First-principles data

formula, symmetry, case, theory, remark, surface energy [J/m2]
Nb3Cu(104) slab, P4/nmm, -, r²SCAN, -, 2.22
LaPt(112) slab, Cmcm, -, r²SCAN, -, 1.01
Zn2AuInTe4(001) slab, I-42m, -, r²SCAN+rVV10, -, 0.48
HfTaO3N(011) slab, Amm2, -, r²SCAN, -, 1.46
ScZr4N4(001) slab, I4/m, -, r²SCAN, -, 1.54
CaSm2Se4(112) slab, I-42d, -, r²SCAN, -, 0.62
PON(101) slab, I2_12_12_1, -, r²SCAN, -, 1.26
Mg2Si5N8(10-1) slab, Cc, -, r²SCAN, may be polar, 2.36
CsTlBa2V2O8(111) slab, P2_1, -, r²SCAN, -, 0.45
LiBe5NOF12, C2, (11-1) surface, r²SCAN+D3, may be polar, 0.26
Tl2Ta3NbO11(111) slab, C2/c, -, r²SCAN, -, 0.87
Ga3OCl5(010) slab, P-1, -, r²SCAN+rVV10, -, 0.12